DFT results

| Formula | Symmetry | System | Functional | Calculated band gap [eV] | expt. |
|---|---|---|---|---|---|
| MgZnSi₂As₄ | I4̄ | -1.2% uniaxial strain along [110] | HSE06@PBE | 1.87 | - |
| ordered AlW₀.₅Mo₀.₅ | C2/m | +1% biaxial strain in the (001) plane | DFT-PBE | 0.00 | - |
| zinc-blende AlAs | F-43m | - | PBE0@PBE | 2.78 | band gap 2.17 eV (300 K, indirect) |
| Y₃Sc₂GaN₆ | P3m1 | - | hybrid DFT (HSE06) | 1.33 | - |